formula, system, method, remark, result
bare wurtzite ZnO(10-10), "surface Zn atom (bonded to 3 O, and to C of the adsorbate; 0.3 Å above the adsorbate-free surface's top heavy atom) beside the adsorbed product of the step InMe3 → InMe2* + Me*, coverage 0.75 per nm²", r²SCAN+rVV10, the product may have lower forms, minimum Zn–O bond length 2.04 Å; longest Zn–O bond length 2.06 Å; interatomic distance of the Zn-C bond (substrate to adsorbate) 1.97 Å
α-cristobalite SiO2(101) slab with single (Q3) silanols at a coverage of 4.9 nm⁻², "Zn atom (bonded to 2 O of the surface) of the adsorbed product of the step O-ZnCl* + H → O-Zn* + HCl (earlier: ZnCl2 binds at O-H and loses Cl as HCl), at a coverage of 0.61/nm²", r²SCAN+rVV10, the product may have lower forms, minimum Zn–O bond distance to the substrate 1.85 Å; d_max(Zn–O_surf) 2.24 Å; vertical distance above the highest heavy atom of the adsorbate-free surface 0.5 Å